DFT results

HSE06 hybrid DFT predicts that Si substituting for Sn in ZrNbSn (I4/mmm) (1 in 10) has a mean density of states in a window of roughly ±0.4 eV centred on E<sub>F</sub> of 0.452 states/eV per atom.